DFT results

| Compound | Symmetry | Functional | Result | observed |
|---|---|---|---|---|
| Na3VO4 | Pmn21, #31 | r²SCAN+rVV10 | D_calc 2.64 g/cc; formation energy with respect to competing phases -74 meV atom⁻¹; cohesive energy per atom 4.82 eV/atom | Na3VO4 (cubic): density 2.722 g/cm³ |
| Na2Zn2AsP | Pmmn, #59 | r²SCAN | D_calc 3.76 g/cc; formation energy with respect to competing phases 2 meV atom⁻¹; cohesive energy per atom 2.44 eV/atom | - |
| rhombohedral LaOF | R-3m, #166 | optB86b-vdW | D_calc 5.77 g/cc; formation energy with respect to competing phases 105 meV atom⁻¹ | LaOF (CaF2 type, Fm-3m): density 6 g/cm³ (X-ray density from lattice constants, X-ray diffraction) |
| CsBrF | I4/mmm, #139 | r²SCAN+rVV10 | D_calc 4.31 g/cc; formation energy with respect to competing phases -20 meV atom⁻¹; cohesive energy per atom 3.05 eV/atom | - |
| K3AgCl4 | R3m, #160 | r²SCAN | D_calc 2.50 g/cc; formation energy with respect to competing phases 34 meV atom⁻¹; cohesive energy per atom 3.13 eV/atom | - |
| GaPO3 | P21, #4 | r²SCAN | D_calc 3.40 g/cc; formation energy with respect to competing phases 212 meV atom⁻¹; cohesive energy per atom 4.87 eV/atom | - |
| RbBrClF | P4mm, #99 | r²SCAN | D_calc 3.20 g/cc; formation energy with respect to competing phases 15 meV atom⁻¹; cohesive energy per atom 2.60 eV/atom | - |
| KSbTe | Cmme, #67 | r²SCAN+rVV10 | D_calc 4.32 g/cc; formation energy with respect to competing phases 270 meV atom⁻¹; cohesive energy per atom 2.53 eV/atom; electronic density of states at the Fermi level N(E_F) 0.47 per eV per atom | - |